First-principles data

* Al3O3N in non-crystalline form, reaction Al-N + H2O → Al-OH + H-N of one molecule with one Al-N bond, at one 1.88 Å bond picked for a low product, with the attacked Al bonded to 4 O and 1 N, and the leaving N to 4 Al at angles of 89°, 109° and 110° to the bond, in the product: r2SCAN+rVV10 (remark: a learned potential made the glass; other bonds change too; the molecule splits at another bond first; the attacked bond doesn't fully break) leaving-group distance d(Al–N_lg) at the attacked Al 1.99 Å, Al(attacked)–O(molecule) distance 1.98 Å, O–H distance (O from the molecule, H the transferred atom) 2.84 Å, N(leaving)–H(transferred) distance 1.03 Å